Ir2PbSc (No. 225) was studied in HSE06 hybrid DFT, where its formation enthalpy equals -0.45 eV per atom.
LuMn2Si2 (I4/mmm) was studied in MACE-MPA-0 (machine-learned potential), where its formation enthalpy equals -0.66 eV per atom.
Within DFT-LDA, GeHfTi (No. 139) (remark: doubtful: it includes the strain energy of another functional's geometry) is found to have a formation enthalpy of -0.74 eV per atom.
BCa2Cu (No. 160) was studied in HSE06 hybrid DFT (remark: doubtful: it includes the strain energy of another functional's geometry), where its formation enthalpy equals 0.14 eV per atom.
AlI6InNa4 (No. 12) was studied in r2SCAN meta-GGA, where its formation enthalpy equals -1.16 eV per atom.
Within optB86b-vdW, As2Ga3InN2 (No. 160) (remark: doubtful: it includes the strain energy of another functional's geometry) is found to have a formation enthalpy of 0.03 eV per atom.
BrClCs2I4Pb2 (No. 38) was studied in DFT (PBEsol), where its formation enthalpy equals -1.29 eV per atom.
KLa2NbO6 (C2/m) was studied in HSE06 hybrid DFT, where its formation enthalpy equals -3.14 eV per atom.
Ca2CoRh3 (No. 166) was studied in vdW-DF-cx (remark: doubtful: it includes the strain energy of another functional's geometry), where its formation enthalpy equals -0.28 eV per atom.
Within PET-OMAD-S (machine-learned potential), MoTi (No. 227) is found to have a formation enthalpy of -0.11 eV per atom.
Within DFT-LDA, Ag2AlBa (No. 166) is found to have a formation enthalpy of -0.28 eV per atom.
Within optB88-vdW, HfIrSn (No. 216) is found to have a formation enthalpy of -0.72 eV per atom.
Cu2GaTe4Y (No. 10) was studied in PET-OMat-S (machine-learned potential), where its formation enthalpy equals -0.45 eV per atom.
In3Ir2Mg3Rh (No. 189) was studied in r2SCAN meta-GGA, where its formation enthalpy equals -0.32 eV per atom.
AgCCuY2 (No. 123) was studied in HSE06 hybrid DFT, where its formation enthalpy equals -0.22 eV per atom.
Within r2SCAN+SOC, VWS2Se2 (Cm) (remark: doubtful: it includes the strain energy of another functional's geometry) is found to have a formation enthalpy of -0.81 eV per atom.